DFT results

Q: What does r²SCAN with HSE06 band edges give for the YGa6–β-Ga2O3(100) interface (remark: this method failed its lab check)?
A: The Ec − EF at the interface is 0.09 eV and the EF − Ev at the interface is 4.10 eV.